RhCo4Pt3 intermetallic (C2/m), (010) slab, 6.6 Å film; PBEsol; density of states within about 0.2 eV of the Fermi level 1.319 states/eV per atom; spin polarisation near the Fermi level -44.55 %; largest spin moment on one atom 2.046 μB
K2AuBr4 (P4/mmm); r2SCAN+D4; density of states within about 0.4 eV of the Fermi level 0.305 states/eV per atom
ScCo2ZnGe2 (P-3m1); MACE-MPA-0 (machine-learned potential); energy of formation -0.41 eV/atom
calcium zinc cadmium silicide Ca8ZnCd3Si4 (Pm-3m); optB88-vdW (remark: doubtful: it includes the strain energy of another functional's geometry); energy of mixing from Ca2ZnSi and Ca2CdSi in the Fm-3m structure 0.099 meV/atom